Calculated properties

According to optB88-vdW//rev-vdW-DF2, SiH₃Cl* scission to SiH₂Cl* + H* on Si-terminated IrSi (011) (axis convention b < a < c) precovered by 8.9 Cl nm⁻² (cell cross-section 1.57 nm^2) (remark: the same calculation in rev-vdW-DF2 missed its lab check on clean surfaces' barriers; the saddle has no imaginary mode on a rigid slab; any barrier to entering the layer is left out; DFT didn't follow the whole path) has an energy of the transition state relative to the gas-phase reactant of 0.20 eV. At the RPBE//rev-vdW-DF2 level, the reaction Ir(hfac)(CO)2* → Ir(CO)2* + hfac* on Ir(211) precovered with 5.5 CH3 per nm² (1.82 nm² cell, hfac: hexafluoroacetylacetonate) shows an energy of the transition state relative to the gas-phase reactant of 1.20 eV and an energy of the transition state less that on the clean surface, both relative to the gas of 2.76 eV. According to optB88-vdW//rev-vdW-DF2, the reaction Ni(iPr-amd)2* → Ni(CH3CH(CH3)NC(CH2)NCH(CH3)CH3)(iPr-amd)* + H* on Ni/Si-terminated NiSi(111) precovered with 3.9 Cl per nm² (1.54 nm² cell, iPr-amd: N,N'-diisopropylacetamidinate) (remark: the same calculation in rev-vdW-DF2 missed its lab check on clean surfaces' barriers; the saddle has no imaginary mode on a rigid slab; the surface itself rearranges; the layer rearranges into a higher form than its reference, and a lower one may exist; the search may have missed a lower arrangement of the layer) has an energy of the transition state relative to the gas-phase reactant of -1.13 eV. According to optB88-vdW//rev-vdW-DF2, the reaction HCOOH* → HCO* + OH* on Ru(0001) precovered with 1.3 dmbd per nm² (1.59 nm² cell, dmbd: 2,3-dimethylbutadiene) (remark: the same calculation in rev-vdW-DF2 missed its lab check on clean surfaces' barriers; any barrier to entering the layer is left out) has an energy of the transition state relative to the gas-phase reactant of -0.68 eV. At the rev-vdW-DF2 level, the formation of CH₃C(CH₂)(CH₃)NH₂* and H* from (CH₃)₃CNH₂* on the Rh(111) slab with EtCp preadsorbed at a surface density of 1.9 nm⁻² (cell cross-section 1.57 nm^2) (remark: this method missed its lab check on clean surfaces' barriers; any barrier to entering the layer is left out) shows an energy of the transition state relative to the gas-phase reactant of -0.31 eV. According to rev-vdW-DF2, the SiH₃SiH₂SiH₂–H bond-breaking step Si₃H₈* → SiH₃SiH₂SiH₂* + H* on Si-terminated t-MoSi₂(112) with 4.0 PF₃ nm⁻² preadsorbed (cell cross-section 1.24 nm^2) (remark: this method missed its lab check on clean surfaces' barriers; the layer has a lower arrangement that the search missed; the surface itself rearranges; counts from the reactant's rearranged layer; the top may be too high, as its layer is in a higher form than the reactant's; the search may have missed a lower arrangement of the layer) has an energy of the transition state relative to the gas-phase reactant of -0.11 eV and an energy of the transition state less that on the clean surface, both relative to the gas of 0.14 eV. At the r2SCAN+rVV10//rev-vdW-DF2 level, dissociation of adsorbed TiF₄ into TiF₃* and F* on Al-terminated Al₃Ti(110) bearing 7.1 CH₃ per nm² (cell cross-section 1.4 nm^2) (remark: the same calculation in rev-vdW-DF2 missed its lab check on clean surfaces' barriers; the layer has a lower arrangement that the search missed; counts from the reactant's rearranged layer; the top may be too high, as its layer is in a higher form than the reactant's; the search may have missed a lower arrangement of the layer; the layer is metastable) shows an energy of the transition state relative to the gas-phase reactant of -0.80 eV and an energy of the transition state less that on the clean surface, both relative to the gas of 0.72 eV. At the optB88-vdW//rev-vdW-DF2 level, SiH₃N(CH₃)₂* → N(CH₃)₂* + SiH₃* on the Co/Si-terminated CoSi(100) surface with 0.6 iPr-dad nm⁻² preadsorbed (1.56 nm² cell, iPr-dad: 1,4-diisopropyl-1,4-diazabutadiene) (remark: the same calculation in rev-vdW-DF2 missed its lab check on clean surfaces' barriers; only an estimate, as no saddle converged) shows an energy of the transition state relative to the gas-phase reactant of -0.91 eV. At the rev-vdW-DF2 level, the reaction Ni(iPr-amd)2* → Ni(CH3CH(CH3)NC(CH3)NC(CH3)CH3)(iPr-amd)* + H* on Al/Ni-terminated NiAl(110) precovered with 0.6 iPr-amd per nm² (1.64 nm² cell, iPr-amd: N,N'-diisopropylacetamidinate) (remark: this method missed its lab check on clean surfaces' barriers; any barrier to entering the layer is left out) shows an energy of the transition state relative to the gas-phase reactant of -0.29 eV. At the r2SCAN+rVV10//rev-vdW-DF2 level, the reaction Mo(CH2CHCH2)Cp(CO)2* → Mo(CH2CHCH2)(CO)2* + (Cp)* on Mo(321) precovered with 6.6 CO per nm² (cell cross-section 1.67 nm^2) (remark: the same calculation in rev-vdW-DF2 missed its lab check on clean surfaces' barriers; the barrier may be far too high, as the path may not begin at the reactant's lowest pose; the path may rise further; any barrier to entering the layer is left out; only an estimate, as no saddle converged) shows an energy of the transition state relative to the gas-phase reactant of -0.95 eV. At the r2SCAN+rVV10//rev-vdW-DF2 level, the reaction Al(CH3)2Cl* → Al(CH3)2* + Cl* on Al-terminated RuAl(100) precovered with 2.5 acac per nm² (1.61 nm² cell, acac: acetylacetonate) (remark: the same calculation in rev-vdW-DF2 missed its lab check on clean surfaces' barriers; the saddle has no imaginary mode on a rigid slab; any barrier to entering the layer is left out) shows an energy of the transition state relative to the gas-phase reactant of -1.17 eV. At the rev-vdW-DF2 level, the reaction Ti(CH3)2Cp2* → Ti(CH2)(CH3)Cp2* + H* on Si-terminated C54-TiSi2(111) precovered with 17.6 Ti per nm² (1.82 nm² cell) (remark: this method missed its lab check on clean surfaces' barriers; the program warned about an electronic state) shows an energy of the transition state relative to the gas-phase reactant of -2.58 eV.